Calculated properties

WCrO6 (space group P4/nmm, no. 129), keeping the WMoO6 lattice by LDA (remark: doubtful) -> density of states within about 0.4 eV of the Fermi level 0.163 states/eV per atom